Simulation summary

Cl-terminated Si0.5Ge0.5(100)-(2×1) with one Cl per dimer atom, etch step (*Ge)2(*SiCl)GeCl + H(g) → (*Ge)(*SiCl)GeHCl + *Ge• (H• breaking the Ge-Ge back bond), at a site with one Ge that starts bonded to Cl at 2.16, Ge at 2.44, Ge at 2.45 and Si at 2.47 Å, whose 2.45 Å bond breaks, 1.22 nm² cell
functional: r²SCAN+rVV10
remark: one random arrangement of the alloy
d(Ge–H) of the new bond in the product: 1.54 angstrom

amorphous Al2O3 on amorphous SiO2, O vacancy (charge +2; 4.4 Å into the amorphous Al2O3 from the interface; nearest its centre are O at 1.6 Å, Al at 1.8 Å and Al at 1.9 Å) in a stack
functional: PBEsol on HSE06 geometries
remark: atoms' shifts narrowly missed their lab check; one small model of the interface; includes a wider rearrangement of the stack
change in O 1s binding energy on introducing the defect (initial-state model, single atom, lower in value of 2 kinds of site 3.4 Å from the defect centre): 0.87 eV
initial-state contribution to the defect-induced O 1s binding-energy shift ΔE_B of an individual atom 3.4 Å from the defect center (algebraically higher of 2 distinct shifts at that distance): 0.97 eV
change in O 1s binding energy on introducing the defect (initial-state model, single atom, lower in value of 2 kinds of site 3.5 Å from the defect centre): 0.73 eV
initial-state contribution to the defect-induced O 1s binding-energy shift ΔE_B of an individual atom 3.5 Å from the defect center (algebraically higher of 2 distinct shifts at that distance): 1.01 eV
initial-state Al 2p XPS shift produced by the defect at a single atomic site 3.5 Å from its center: 1.51 eV

gas-phase electron-impact dissociative ionization e + Hf(O)H → HfH⁺ + O + 2e
functional: PBE0-D3(BJ)//ωB97X-D3(BJ)
remark: not checked against measurements
thermochemical onset at 0 K: 14.57 eV

Pt (111), bare, reaction Ru(tmm)(CO)3 → Ru(tmm)(CO)2* + CO* (Ru(tmm)(CO)3 = tricarbonyl(trimethylenemethane)ruthenium) at a full inhibitor layer of acetylacetone (enol) (bound by Hacac → C5H7O2* + ½ H2; 2.4 per nm²), surface cell area 1.67 nm², p = 10 Pa
functional: transition-state theory on rev-vdW-DF2//r²SCAN+rVV10
remark: not checked against measurements; a higher saddle may lie on the way; from a constrained structure, not a true saddle; with estimated vibrations
log10 of the net rate per site in s⁻¹ at 150 °C, ignoring competing reactions: -29.3
log10 of the net rate per site in s⁻¹ at 250 °C, ignoring competing reactions: -24.1
log10 of the net rate per site in s⁻¹ at 350 °C, ignoring competing reactions: -20.5

Cu3Al (Pmmn, no. 59), Al vacancy (V(Al)), a < b setting
functional: r²SCAN
remark: this method missed its lab check on diffusion in compounds; its lowest form is Cu vacancy plus Cu on Al's site
effective E_f of the defect in stoichiometric material at 300 °C: 1.35 eV

the gas-phase reaction PtBr3 → PtBr2 + Br
functional: a collision-limit estimate on CCSD(T)//PBE0-D3(BJ)
remark: not checked against measurements; spin-orbit coupling is treated only roughly; the program warned about an electronic state
upper limit of log10 k∞ (k∞ in s⁻¹) at 200 °C: -2.4
upper limit of log10 k∞ (k∞ in s⁻¹) at 300 °C: 0.7
upper limit of log10 k∞ (k∞ in s⁻¹) at 400 °C: 2.8

elementary step CH3C(O)CHC(CH2)O* + * → CH2C(O)CHC(CH2)O* + H* on Rh(211)
functional: harmonic transition-state theory on r²SCAN+rVV10//rev-vdW-DF2
remark: the same calculation in rev-vdW-DF2 missed its lab check on barriers; the slab's lower magnetic state isn't used
200 °C forward rate constant, log10(k/s⁻¹): 8.8
300 °C forward rate constant, log10(k/s⁻¹): 9.5
400 °C forward rate constant, log10(k/s⁻¹): 9.9
log10 of the reverse reaction rate per site in s⁻¹ at unit coverages and 300 °C: 5.6

Si(100)-(2×1) surface with one NH2 and one H per dimer (all NH2 on the same side of the dimer row), etch step (*Si)2(*SiH)Si(NH2) + HCl(g) → (*Si)2(*SiH)SiCl + NH3(g) (HCl replacing NH2), 1.18 nm² slab model
functional: r²SCAN+rVV10
remark: the saddle covers only a later part of the step
Si-Cl distance at the transition state (a bond that the reaction forms): 2.15 Å
N-H distance at the transition state (a bond that the reaction forms): 1.01 Å
chlorine–hydrogen separation in the transition state for the bond that breaks: 2.80 angstrom
silicon–nitrogen separation in the transition state for the bond that breaks: 2.59 angstrom

Cu2O(100) with 5.6 bridging OH per nm² (a model of copper's native oxide), reaction O-H* + Ru(EtCp)(NC4H4) → O-Ru(NC4H4)* + EtCpH (Ru(EtCp)(NC4H4) = (ethylcyclopentadienyl)(pyrrolyl)ruthenium), 1.43 nm² cell
functional: r²SCAN+rVV10
remark: this method missed its lab check on barriers; a lower path may exist
barrier height measured from the adsorbed state: 2.08 eV
ΔE‡ relative to the separated reactants: 0.91 eV

Ru (0001), bare, reaction [C3H7O]* + HfCp(NMe2)3 → NMe2* + [C3H7O]Hf(C5H5)(NMe2)2 (HfCp(NMe2)3 = (cyclopentadienyl)tris(dimethylamido)hafnium) at a full inhibitor layer of isopropanol (bound by iPrOH → C3H7O* + ½ H2; 3.8 per nm²), slab cell with a surface area of 1.57 nm²
functional: r²SCAN+rVV10
remark: not checked against measurements; an unconfirmed saddle
ΔE‡ relative to the separated reactants: 1.20 eV
barrier height measured from the adsorbed state: 1.87 eV

In-Ga-Zn oxide (amorphous, 1:3:6 metal atomic ratio), Zn atom (bonded to 4 O; 3.42 Å from the defect) at an O vacancy holding one H (charge +1; as H on metal; the missing O was bonded to 2 Ga and 2 Zn; nearest metals Ga at 1.9 Å, Zn at 2.1 Å, Zn at 2.5 Å, Ga at 3.0 Å and Zn at 3.1 Å)
functional: r²SCAN
remark: such values missed their lab check; a learned potential made the glass
⁶⁷Zn quadrupolar coupling constant C_Q: 21.4 MHz
quadrupole asymmetry parameter η: 0.88

zincblende AlAs, vanadium substitutional on Al, charge state 0, 2 unpaired spins, defect concentration 1e20 cm⁻³
functional: HSE06 (partly with r²SCAN force constants) + T-matrix and Boltzmann transport
remark: the same calculation in r2SCAN missed its lab check; leaves out scattering by the defect's spin or reorientation
average phonon-defect scattering rate at 0.5 THz due to the mass difference only: 0.0016 ns⁻¹
average phonon-defect scattering rate at 1 THz due to the mass difference only: 0.031 ns⁻¹
average phonon-defect scattering rate at 1.5 THz due to the mass difference only: 0.21 ns⁻¹
average phonon-defect scattering rate at 2 THz due to the mass difference only: 1.2 ns⁻¹
average phonon-defect scattering rate at 3 THz due to the mass difference only: 9.2 ns⁻¹
average phonon-defect scattering rate at 4 THz due to the mass difference only: 5.8 ns⁻¹

hydrogenated amorphous carbon (a-C:H, 36 at.% H, C96H54 cell), one H2 molecule, single-cell bottleneck, center-to-nearest-atom distance 1.87 Å in the pristine glass, closest gas–glass approach 1.81 Å between H and H
functional: PBE0-D3(BJ) on r²SCAN+rVV10 geometries
remark: the same calculation in r2SCAN+rVV10 missed its lab check on average over such films; the glass is a bond-switching model
permeation barrier (highest point on the lowest-barrier path through the glass, relative to the free gas): 0.28 eV
percolation barrier for diffusion through the glass, measured from the deepest site: 0.44 eV

Ba-substituted polar orthorhombic Hf0.5Zr0.5O2 with Ba on 3.12% of cation sites and 1.56% of the O sites vacant to compensate it, film orientation (001), biaxial strain +1%, alloy model: one Zr16Hf15BaO63 SQS, domain state: single, tensor axes: 1 = long axis, 3 = P direction from the fluorite reference
functional: PBEsol
remark: not checked against measurements
d33,f (clamped film, out-of-plane): -5.09 pm/V

Dy2O3 (Ia-3), interstitial Mg
functional: r²SCAN
remark: this charge state isn't settled
distance between Mg and its nearest neighbor O in the -1 charge state: 2.08 angstrom

hexagonal GaN, interstitial Fe (Fe(i)), q = +3, S = 5/2, approximately C_3v symmetry
functional: DD-PBE0 on HSE06 geometries
total net spin on iron atoms: 3.75 electrons
total net spin on gallium atoms: 0.06 electrons
total net spin on nitrogen atoms: 1.19 electrons